At the r²SCAN level, wulfenite (PbMoO4) (I41/a, tetragonal) shows a theoretical largest Eg near the Fermi energy of 3.004 eV and a theoretical ε(lowest unoccupied) − ε(highest occupied) of 3.004 eV.

According to GGA-PBE, Sn substituting for In in LiTl2InF6 (Fm-3m) (1 in 4) has a lattice constant a of 8.587 angstrom, a mean dopant–neighbour distance over the 6 closest atoms of 2.181 angstrom and a volumetric strain based on volume per atom of 0.964 %.

At the MACE-MPA-0 (machine-learned potential) level, Cu5Al(0 0 1) (P2/m, monoclinic) (6.3 Å thick film) shows an E_surf of 1.3 J/m².

At the GGA-PBEsol level, MgCdZn2Te4 (Cm, monoclinic) (remark: without LO-TO splitting) shows a maximum zone-center phonon frequency (no LO-TO splitting) of 264 cm^-1.

At the PET-MAD-S 1.6 (machine-learned potential) level, Na5Cl3Br2 (C2/m, monoclinic) shows an E_form of -2.0 eV/atom.

According to optB86b-vdW, ThCr2Si2-type LaPd2As2 (remark: doubtful: it includes the strain energy of another functional's geometry) has an E_form of -0.9 eV/atom.

At the GGA-PBE level, MnCoNi2(1 1 0) (Pmmm, orthorhombic) (6.2 Å thick film) shows a workfunction of 4.7 eV.

At the r²SCAN level, MgZn5O6 (P3m1, trigonal) (remark: doubtful: it includes the strain energy of another functional's geometry) shows an E_form of -1.8 eV/atom.

According to GGA-PBE, a sheet of SnGeSe2 (Pmc21) (3 layers) (remark: doubtful) has a valence band maximum below the vacuum level of 4.7 eV.

At the LDA level, Bi2InSbTe6 (Cm, monoclinic) (remark: doubtful: it includes the strain energy of another functional's geometry) shows an E_form of -0.2 eV/atom.

At the GGA-PBE level, a neutral Sr monovacancy in Sr2TiSnO6 (I4/m, tetragonal) (30-site supercell) (remark: doubtful: the moment doesn't fit the electron count, so bands are partly filled on this k-mesh) shows a net spin magnetization integrated over the cell of 0.813 Bohr magnetons and a largest single-site spin moment (m_max) of 0.071 Bohr magnetons.

At the GGA-PBEsol level, Pt6Li6Zn2SnGe (Fmm2) shows a density of states N(E) averaged over approximately EF ± 0.4 eV of 0.393 states/eV per atom.

According to LDA, AlB2-type NbB2 has a density of states N(E) averaged over approximately EF ± 0.4 eV of 0.333 states/eV per atom.

At the PBE+D3 level, a nanosheet of ε-InSe (1L nanosheet) shows a valence band maximum below the vacuum level of 6.0 eV.

As measured, MgTe (zincblende, F-43m) has a band gap of 3.4 eV (direct, low temperature). According to HSEsol, MgTe (Fm-3m) has a theoretical lowest direct bandgap of 2.845 eV.

At the GGA-PBE level, the (10-10) surface of δ-Ni2Al3 (P-3m1) (3.5 Å film) shows a workfunction of 4.4 eV.

At the GGA-PBEsol level, a neutral Se monovacancy (site 1 of 2) in Pt4TeS3Se4 (P3, trigonal) (36 atoms per supercell, pure elements as reference) (remark: doubtful) shows a defect formation energy of 2.0 eV.

At the GGA-PBE level, Pd2GeSi (Pmn21, orthorhombic) shows a density of states N(E) averaged over approximately EF ± 0.4 eV of 0.291 states/eV per atom.

At the r²SCAN level, the (11-20) surface of YAlO3 (R-3c) (10.6 Å film) shows a theoretical lowest direct bandgap of 4.747 eV.

At the PET-OMat-S (machine-learned potential) level, Ga3Al2Sb5 (Imm2, orthorhombic) shows an average volume per atom of 30 Å³/atom.

At the HSEsol level, HfZr3P4I4 (P3m1, trigonal) (remark: doubtful: it includes the strain energy of another functional's geometry) shows an alloy formation enthalpy from the P3m1 parent compounds ZrPI and HfPI of -0.103 meV atom⁻¹.

According to PBE+D3(BJ), a nanosheet of Cd2I3Cl (R-3m, rhombohedral) (1L nanosheet) has a conduction-band effective mass of 0.47 m₀.

According to GGA-PBEsol, Au2Ag7In2Sn (Amm2) has an average volume per atom of 18 Å³/atom.

At the EAM (force field) level, PdNiAu2 (P4/mmm, tetragonal) shows a minimum optical phonon frequency ω_min at the Γ point (imaginary modes negative) of 68.77 cm^-1.